AlAs/In0.25Al0.75As on GaAs(110) / HSE06+SOC / CBO (In0.25Al0.75As − AlAs) -0.00994 eV / VBO (AlAs − In0.25Al0.75As) -0.297 eV / computed bandgap of AlAs 1.97 eV / computed bandgap of In0.25Al0.75As 1.66 eV
tetragonal germanium dioxide (110) with a platinum diselenide (0001) overlayer / r2SCAN+rVV10 / minimum atom–atom distance between film and substrate 2.93 Å / interface dipole Δ -0.811 eV
WSe2 on MoS2 / r2SCAN+rVV10 with HSE06 band edges / CBO (WSe2 − MoS2) 0.639 eV
Pnma Ca3SiO(110) on P21/c Ag2SiS3(10-1) / r2SCAN+rVV10 with HSE06 band edges / VBO (Ca3SiO − Ag2SiS3) 2.90 eV / CBO (Ca3SiO − Ag2SiS3) 0.950 eV
monoclinic hafnium oxide (10-1) with a rhodium(100) overlayer / r2SCAN+rVV10 / minimum atom–atom distance between film and substrate 2.02 Å / interface dipole Δ 0.724 eV
1L-antimonene in contact with zirconium carbide (100) / r2SCAN+rVV10 with HSE06 band edges (remark: the sheet didn't stay whole; this method failed a lab check: a barrier's change between two contacts, against spectra) / Schottky barrier Φn 0.917 eV / Schottky barrier Φp 0.552 eV
tungsten disulfide (0001) with a nickel(111) overlayer / r2SCAN+rVV10 / minimum atom–atom distance between film and substrate 2.13 Å / interface dipole Δ 0.383 eV
CsCl-type MnNi / DFT-r2SCAN / net magnetization 2.247 T / abs(P(EF)) 40 %
Ho2O2Se(01-11)/silicon(110) heterojunction, lattice match 3 / r2SCAN+rVV10 with HSE06 band edges (remark: 4f levels left out) / VBO (Ho2O2Se − Si) -1.39 eV / CBO (Ho2O2Se − Si) 0.459 eV
Ti2AlN(0001) with a scandium monosilicide (111) overlayer / r2SCAN+rVV10 / work per unit area to separate the interface into two free surfaces 3.66 J/m² / minimum atom–atom distance between film and substrate 2.53 Å / junction contact potential -0.756 eV
magnesium germanium phosphide (110)/indium antimonide (100) heterojunction / r2SCAN+rVV10 with HSE06 band edges / VBO (MgGeP2 − InSb) -0.847 eV / CBO (MgGeP2 − InSb) 1.15 eV
strontium pyrotantalate (010) with a hafnium(10-11) overlayer / r2SCAN+rVV10 (remark: this method failed a lab check: work of separation) / work per unit area to separate the interface into two free surfaces 1.85 J/m²